First-principles data

According to BEEF-vdW, Ir3Rh (P4/mmm) has a density of electronic states g(E) within roughly 0.2 eV on either side of the Fermi level of 1.107 states/eV per atom and an average vF of 5.228 10⁵ m/s.
According to GGA-PBEsol, LaYSc2Sb2 (Imma, No. 74) has a density of electronic states g(E) within roughly 0.4 eV on either side of the Fermi level of 1.056 states/eV per atom, a Hill-averaged shear modulus GH of 38.41 GPa, a VRH-averaged elastic modulus E of 97.75 GPa, a highest Γ-point phonon frequency of the simulation cell of 244.4 cm⁻¹, a mixing enthalpy with respect to P4/nmm YScSb and P4/nmm LaScSb of 16.13 meV per atom and a Poisson's ratio (Voigt–Reuss–Hill average) of 0.273.
At the HISS level, SrPtP2 (P2/m, No. 10) shows a density of electronic states g(E) within roughly 0.2 eV on either side of the Fermi level of 0.051 states/eV per atom, a Hill-averaged shear modulus GH of 45.16 GPa, a VRH-averaged elastic modulus E of 114.5 GPa, a Poisson's ratio (Voigt–Reuss–Hill average) of 0.268, a longitudinal sound velocity vl (polycrystalline) of 4.634 km s⁻¹ and an aggregate shear-wave velocity VS of 2.610 km s⁻¹.
According to GGA-PBEsol, CaFeOS (P2_1, No. 4) (remark: doubtful: differences from other cells or methods may come from unequal k-meshes, smearings or other settings) has a largest atomic spin magnetic moment of 2.764 Bohr magnetons.
According to Hartree-Fock, RuSi4P4 (P1, No. 1) has an atomic volume of 17.9 Å³ per atom.
According to r2SCAN+D3(BJ)+SOC, Nb2ZnCl6 (C2/m) has a formation energy of -1.39 eV per atom.
At the AM05 level, TaVIr2O8 (Immm, No. 71) ((001) in-plane biaxial strain of -0.5%) shows a density of electronic states g(E) within roughly 0.4 eV on either side of the Fermi level of 0.411 states/eV per atom, a spin polarization around the Fermi energy of 29.22 % and a largest atomic spin magnetic moment of 1.010 Bohr magnetons.
At the WC level, K2Au2Se3S (Amm2) (remark: doubtful: it includes the strain energy of another functional's geometry) shows a formation energy of -0.56 eV per atom.